Calculations on [Ge(C3H3O4)(OH)3] in aqueous solution (tetrahedral, singlet, ligand bound by 1 carboxyl O, protonated at carboxyl O; ligand, in any protonation state: malonate) with B3LYP-D4/C-PCM with no outer waters yield a O-H bond length of the most positive H of 0.977 Å, a zero-point energy of 279.3 kJ/mol and a coordination number of Ge of 4.

With B3LYP-D4/C-PCM with no outer waters, we obtain for aqueous [Ga(C3H3O4)(H2O)5]²⁺ (octahedral, singlet, ligand bound by 1 carboxyl O, protonated at carboxyl O; ligand, in any protonation state: malonate) a O-H bond length of the most positive H of 0.974 Å, a zero-point energy of 509.4 kJ/mol and a coordination number of Ga of 6.

Calculations on the aqueous [In(C3H4N2)(OH)(H2O)4]²⁺ ion (octahedral, singlet, ligand bound by 1 ring N, protonated at ring N; ligand, in any protonation state: imidazole) with B3LYP-D4/C-PCM with no outer waters yield a O-H bond length of the most positive H of 0.972 Å, a zero-point energy of 483.1 kJ/mol and a coordination number of In of 6.

With B3LYP-D4/C-PCM with no outer waters, we obtain for [Hf(C2H3O2)2(OH)2(H2O)2] in aqueous solution (pentagonal bipyramidal, singlet, ligand bound by 3 carboxyl O; ligand, in any protonation state: acetate) a O-H bond length of the most positive H of 0.971 Å, a zero-point energy of 459.4 kJ/mol and a coordination number of Hf of 7.